Mg2SiGeO6 (R3) by PET-OMat-S (machine-learned potential) (remark: without LO-TO splitting) -> highest zone-center phonon 713 cm-1